At the r2SCAN+rVV10 level, the band of the Si-H stretch of SiH bonded to three Si (2 modes per cell) at the reacting site after the step Si2H6(g) → SiH3* + SiH3* (at two bonded surface atoms (bare Ge and bare Ge)) on otherwise H-covered Si(110) (1.3 nm² cell) (remark: not checked against measurements; this method's intensities are noisy on Si and Ge, and weak ones by twofold or more; the product may have lower forms) shows an infrared band strength per cell for out-of-plane polarisation of 14 km/mol. At the rev-vdW-DF2 level, the band of the O-H stretch of weakly hydrogen-bonded OH bonded to Si (one mode per cell) at the reacting site before the step O-H* + Si(nPr)Cl3 → O-Si(nPr)Cl2* + HCl on α-cristobalite SiO2(101) with 4.9 single silanols per nm² (1.6 nm² cell) (remark: not checked against measurements) shows an infrared band strength per cell for out-of-plane polarisation of 17 km/mol.